Calculated properties

Compound & Case & Theory & Remark & Result \\
\hline
a single Mn adatom on Cu(100) & - & transition-state theory on PBEsol with r²SCAN+rVV10's prefactor & the same calculation in r2SCAN+rVV10 missed its lab check on barriers & hop frequency per pathway in the easiest direction at 25 °C 11000 s⁻¹; hop frequency per pathway in the easiest direction at 100 °C 570000 s⁻¹; hop frequency per pathway in the easiest direction at 250 °C 5e+07 s⁻¹; hop frequency per pathway in the easiest direction at 400 °C 5.9e+08 s⁻¹ \\
indium zinc oxide (amorphous, 2 In per 1 Zn) & O atom (bonded to 2 In and 2 Zn; 3.67 Å from the defect) at interstitial H (charge -1; as a hydroxyl; nearest metals Zn at 2.6 Å, In at 2.7 Å, In at 2.8 Å, Zn at 2.9 Å and In at 3.1 Å) & r2SCAN & not checked against measurements; a learned potential made the glass; it may ionize in a larger cell; metals trap two of the electrons, and in HSE06 such forms are almost never as stable as charge +1; without the cell's charged background, about 0.2 eV higher per unit of positive charge; with the core hole its sign may differ & initial-state chemical shift of the O 1s binding energy from its mean in the defect-free film 0.04 eV; O 1s BE shift (initial state only, same atom, defective minus pristine) -0.02 eV \\
a-InGaZnO$_4$ (low density, 4.75 g/cc) & O atom (bonded to 3 In and 1 Zn; 2.91 Å from the defect) at interstitial H (charge +1; as a hydroxyl; nearest metals Zn at 2.3 Å, Zn at 2.4 Å, In at 2.6 Å, Zn at 2.7 Å and Ga at 2.9 Å) & HSE06 on r²SCAN geometries & such values missed their lab check; a learned potential made the glass & ¹⁷O quadrupole coupling constant (C_Q) -3.19 MHz \\
decomposition of surface-bound CH$_3$CCH to surface-bound CH$_3$CC and hydrogen adatom on Ru(10$\bar{1}$5) & - & harmonic transition-state theory on rev-vdW-DF2 & this method missed its lab check on barriers & log₁₀ of the forward rate constant k$_f$ (s⁻¹) at 200 °C 12.4; log₁₀ of the forward rate constant k$_f$ (s⁻¹) at 300 °C 12.6; log₁₀ of the forward rate constant k$_f$ (s⁻¹) at 400 °C 12.7; log10 k$_b$ (s⁻¹ per site, unit coverages) at 300 °C 7.1; log₁₀ of the surface reaction probability per collision from the gas phase at 300 °C 0.0 \\
(101) surface of α-cristobalite SiO$_2$ at an initial F coverage of 4.9 nm⁻² and an added HF coverage of 1.2 nm⁻² & 1.63 nm² cell & HSE06//r²SCAN+rVV10 & a rebuilt layer, which a real surface needn't reach & ΔE$_{vac}$ vs. the unmodified surface (referenced to the potential deep in the slab) -0.22 eV \\
indium gallium oxide (amorphous, 3 In per 1 Ga) & Ga atom (bonded to 4 O; 3.57 Å from the defect) at an O vacancy (charge +2; the missing O was bonded to 2 In and 1 Ga; nearest metals In at 2.4 Å, In at 2.5 Å, Ga at 3.0 Å, In at 3.2 Å and Ga at 3.4 Å) & LAK on r²SCAN geometries & such values missed their lab check; a learned potential made the glass & ⁷¹Ga C_Q 14.1 MHz \\
interstitial H in a non-crystalline In-Ga-Zn mixed oxide (In:Ga:Zn = 5:1:3 by moles of metal) & 168-atom sample no. 3, Fermi level at the conduction band minimum, against ½H2 & r2SCAN & a learned potential made the glass; not checked against measurements & formation energy at the most stable site in charge state +1 -1.52 eV; most-stable-site formation energy (charge -1, only hydridic H counted at -1) 1.36 eV \\
amorphous phase of Si$_2$N$_2$O & one Ar atom, at one cell's lowest site, centred 2.42 Å from the nearest atom of the undisturbed glass, closest contact Ar to O 2.61 Å & r²SCAN+rVV10 & not checked against measurements; a learned potential made the glass & dissolution energy (referenced to the free gas, negative if favorable) 0.84 eV; solution-energy zero-point correction ΔE$_{ZPE}$ 0.03 eV \\
4H-SiC & F$_{\mathrm{i}}$-N$_{\mathrm{C}}$ associate, 4H polytype, charge +1, spin 1/2, on the quasi-cubic site of C, about Cs symmetry, nucleus: Si with 4 C at 1.87 to 1.88 Å, 3.94 Å from the atom with the most spin, mean of 2 alike & DD-PBE0 on HSE06 geometries & this charge is never the stable one; rough, as it's sensitive to the k-mesh; the isotropic part lacks core polarization & A$_{iso}$(²⁹Si) -4.65 MHz; axial component b of the ²⁹Si hyperfine tensor (A∥ = a + 2b) -1.39 MHz \\
fluorine-terminated silicon (110) with one Si-F bond per top-layer atom & etch step (*Si)(*SiF)2SiF + H(g) → (*SiF)2SiHF + *Si• (H• breaking the Si-Si back bond), 1.25 nm² cell & RPBE//r²SCAN+rVV10 & not checked against measurements & product energy minus the sum of the isolated reactant energies -0.81 eV \\
(0001)-oriented α-Al$_2$O$_3$ with its surface hydroxylated to 15.3 bridging OH per nm² & surface O atom (bonded to H and Al, and to Si of the adsorbate; donating 2 H bonds to O; 0.3 Å above the adsorbate-free surface's top heavy atom) beside intact adsorbed SiH2Cl2, coverage 0.73 per nm² & r²SCAN on r²SCAN+rVV10 geometries & a bond of the surface opens & Bader effective charge of oxygen in the ground state -1.55 e; Q$_{Bader}$ of O (final state, incl. core-hole charge) -0.96 e \\
V_O with added H near the a-SiO$_2$/a-InGaZnO$_4$ interface (model 2) & 6.6 Å into the amorphous InGaZnO4 from interface 1 & r2SCAN & one site in one model; one charge is only metastable; the passivant doesn't stay bonded at the defect; includes a wider rearrangement of the stack; its depth differs with its charge; the same calculation in HSE06 missed its lab check & trap energy E$_T$ − E$_V$ for the +3/+2 transition, with respect to the a-InGaZnO$_4$ valence band 2.99 eV \\
indium gallium oxide (amorphous, 1 In per 1 Ga) & O atom (bonded to 3 Ga at 1.86 to 1.95 Å), defect-free, quenched sample 2 & HSE06 on r²SCAN geometries & such values missed their lab check; a learned potential made the glass & ¹⁷O quadrupole coupling constant (C_Q) 6.26 MHz \\
Mo/Mo(110), single adatom at a close-packed step with alternating Mo and Zn edge atoms & - & transition-state theory on RPBE with r²SCAN+rVV10's prefactor & the same calculation in r2SCAN+rVV10 missed its lab check on barriers; the adatom is metastable, as it's lower once it enters or rearranges the surface; the added element's arrangement is assumed; the prefactor is assumed, and may be tenfold off & exchange-mediated step-descent rate per path, 25 °C 630 s⁻¹; exchange-mediated step-descent rate per path, 100 °C 51000 s⁻¹; exchange-mediated step-descent rate per path, 250 °C 7.6e+06 s⁻¹; exchange-mediated step-descent rate per path, 400 °C 1.2e+08 s⁻¹ \\
gallium zinc oxide (amorphous, 2 Ga per 1 Zn) & O vacancy (charge +1; the missing O was bonded to 2 Ga and 2 Zn; nearest metals Ga at 1.8 Å, Zn at 2.1 Å, Ga at 2.4 Å, Zn at 2.5 Å and Ga at 3.4 Å) & r2SCAN & not checked against measurements; a learned potential made the glass; this form is never the stable one in HSE06 & standard deviation of the complete electron paramagnetic resonance line shape from hyperfine coupling to indium, gallium and hydrogen nuclei 121.5 mT; residual In, Ga and H hyperfine-induced ESR width without the dominant nucleus (SD of the full spectrum about its centre) 3.3 mT; spin delocalization (participation ratio, fraction of the ~170-atom cell) 0.026 \\
HfCl4 adsorbed on hydroxylated wurtzite ZnO(0001), with 5.6 bridging OH per nm² & coverage 0.92 per nm², intact & RPBE-D3//r²SCAN+rVV10 & not checked against measurements; the slab has an unscreened polarization field; a bond of the surface opens & E$_{ad}$ (negative values indicate attraction to the surface) -3.42 eV \\